Crystal	Space group	Method	Direct absorption onset at α = 1 μm⁻¹ [eV]	Calculated onset–gap separation (E_onset − E_gap) [eV]	Direct absorption onset at α = 10 μm⁻¹ [eV]	Direct absorption coefficient at 589 nm [per μm]	Photovoltaic efficiency limit of a 0.5 μm film from direct optical transitions [%]
FrReF8 (francium rhenium fluoride)	No. 129	r2SCAN shifted to the HSE06 gap	4.45	0.76	4.81	0.00	0.0
C4H4Br2CuN8O6	P21/c	r2SCAN+rVV10 shifted to the HSE06 gap	3.68	0.02	5.20	0.00	0.5
K2Co2PdO6 (potassium cobalt palladium oxide)	No. 12	r2SCAN+U shifted to the HSE06 gap	3.62	0.13	3.70	0.00	0.8
SrMnF4 (strontium manganese fluoride)	No. 140	r2SCAN+U shifted to the HSE06 gap	6.57	1.49	6.64	0.00	0.0
MnSc2TiO6 (manganese scandium titanium oxide)	No. 14	r2SCAN+U shifted to the HSE06 gap	3.04	0.04	3.14	0.00	3.8
RbK2Pb2F7 (rubidium potassium lead fluoride)	No. 12	r2SCAN shifted to the HSE06 gap+SOC	4.83	0.15	4.90	0.00	0.0
C19H16N2O2S	No. 2	r2SCAN+rVV10 shifted to the HSE06 gap	2.89	0.03	3.07	0.00	5.8
Li2CaNpF8 (lithium calcium neptunium fluoride)	No. 5	r2SCAN shifted to the HSE06 gap	4.40	0.32	7.14	0.00	0.0